An unsupported (101) film with a thickness of 0.83 nm, made of Al3Zr (#139) (D0_23, 17 layers, both faces aluminum-terminated, cutting plane 0.49 Å above the next aluminum layer) was studied in DFT-r2SCAN, where its electronic density of states at the Fermi energy, N(EF) equals 0.552 states/(eV atom).